DFT results

slab model of the tetragonal Hf0.5Zr0.5O2 (110) surface (P42/nmc, free-standing, 7 cation layers), Miller indices referred to a 3.6 × 3.6 × 5.2 Å cell, alternating Hf and Zr planes, clean surface by r2SCAN on r2SCAN+rVV10 geometries (remark: not checked against measurements) -> energy of the parent bulk crystal relative to the bulk monoclinic (P21/c) phase 114.1 meV per cation
a free-standing (110) film of 8 cation layers cut from tetragonal (P42/nmc) ZrO2, indexed on a 3.6 × 3.6 × 5.2 Å cell, with 2 × (O replaced by 2 F) on each face per 26 Å² cell by HSE06 on r2SCAN+rVV10 geometries (remark: not checked against measurements) -> energy of the parent bulk crystal relative to the bulk monoclinic (P21/c) phase 95.3 meV per cation
unsupported (101) nanosheet comprising 8 cationic layers of orthorhombic Pca21-HfO2, c-axis polarization, NH-for-O substitution on both sides of the slab (3 per side, cell area 36 Å²) by r2SCAN on r2SCAN+rVV10 geometries (remark: not checked against measurements) -> energy of the parent bulk crystal relative to the bulk monoclinic (P21/c) phase 61.7 meV per cation